DFT results

When the gas-phase formation of GaH(C<sub>2</sub>H<sub>5</sub>)<sub>2</sub> and GeH<sub>3</sub>CH<sub>2</sub>CH<sub>3</sub> from Ga(C<sub>2</sub>H<sub>5</sub>)<sub>3</sub> and GeH<sub>4</sub> via ligand exchange is calculated with ωB97X-D3(BJ), the bond length r(Ga–C) (reactant 1, reacting bond) is 1.98 Å, the Ga-C Mayer BO (reacting bond, reactant 1) is 1.01, the first reactant's Hirshfeld charge on gallium is 0.50 e, the length of the reacting Ge–H bond in the second reactant is 1.53 Å, the Ge–H Mayer bond order in the second reactant (reacting bond) is 0.96 and the Hirshfeld atomic charge q(Ge) in the second reactant is 0.24 e.
We ran ωB97X-D3(BJ) on the pre-reaction complex of the gas-phase ligand exchange Ni(CH<sub>2</sub>CHCH<sub>2</sub>)<sub>2</sub> + Ga(CH<sub>3</sub>)<sub>3</sub> → Ni(CH<sub>2</sub>CHCH<sub>2</sub>)(CH<sub>3</sub>) + Ga(CH<sub>2</sub>CHCH<sub>2</sub>)(CH<sub>3</sub>)<sub>2</sub> (calculated as a singlet) and found that its Ga–C distance (bond formed in the reaction) is 3.30 Å and its Ga-C MBO (bond formed on reaction) is 0.04.